Simulation summary

When Fe8P (R-3) (transition: Curie) is calculated with PBE force theorem, Monte Carlo, the Curie temperature by the force theorem is 1159 K. When manganese(II) hydride (MnH2) (I4/mmm) (transition: Curie) is calculated with PBE force theorem, Monte Carlo, the Curie temperature by the force theorem is 1080 K. When PdMnAs (P4/nmm) (transition: Curie) is calculated with PBE force theorem, Monte Carlo, the Curie temperature by the force theorem is 360 K. In the lab, PdMnAs (Fe2P type, P-62m) shows a Curie temperature of 210 K (canted ferromagnet). We ran PBE force theorem, Monte Carlo on Ni11Zn (C2/m) (transition: Curie) and found that its Curie temperature by the force theorem is 283 K. When VLu6Sb2 (P-62m) (transition: Curie) is calculated with PBE force theorem, Monte Carlo, the Curie temperature by the force theorem is 31 K. When RuCrBa2O6 (P6_3mc) (transition: Curie) is calculated with PBE force theorem, Monte Carlo, the Curie temperature by the force theorem is 670 K.